* hexagonal Zr2BS (P6_3/mmc): DFT (r2SCAN) density 5.65 g/cm³, energy above competing phases -49 meV/atom, cohesive energy 6.51 eV/atom, states at Fermi level 0.40 per eV per atom
* tetragonal Th10Pt8Sn5 (I4/mcm): DFT (r2SCAN) density 12.80 g/cm³, energy above competing phases 33 meV/atom, cohesive energy 6.38 eV/atom, states at Fermi level 0.54 per eV per atom